First-principles data

r²SCAN run on Sc3P (space group Pnma, no. 62) finished: worst-axis resistivity scaling figure of merit ρ0 × λ = 79.4 ×10⁻¹⁶ Ω m²
r²SCAN run on La2PtAl (space group Amm2) finished: worst-axis resistivity scaling figure of merit ρ0 × λ = 23.6 ×10⁻¹⁶ Ω m², charge-current spin polarization Pj = -7 %
r²SCAN run on Fe8Si (space group I4/mmm, no. 139) finished: worst-axis resistivity scaling figure of merit ρ0 × λ = 10.6 ×10⁻¹⁶ Ω m², charge-current spin polarization Pj = 55 %
r2SCAN+rVV10 run on RhGeTe4 (space group Cmc21, no. 36) finished: worst-axis resistivity scaling figure of merit ρ0 × λ = 108 ×10⁻¹⁶ Ω m²
r²SCAN run on Pd5PtCu2 (space group Pbam, no. 55) finished: worst-axis resistivity scaling figure of merit ρ0 × λ = 8.15 ×10⁻¹⁶ Ω m²
r²SCAN run on URhIn (space group P-62m, no. 189) finished: worst-axis resistivity scaling figure of merit ρ0 × λ = 36.4 ×10⁻¹⁶ Ω m²
r²SCAN run on Ba5Mg (space group Cmmm) finished: worst-axis resistivity scaling figure of merit ρ0 × λ = 81.3 ×10⁻¹⁶ Ω m²
r²SCAN run on NiAs-type CrSe finished: worst-axis resistivity scaling figure of merit ρ0 × λ = 45.5 ×10⁻¹⁶ Ω m², charge-current spin polarization Pj = 100 %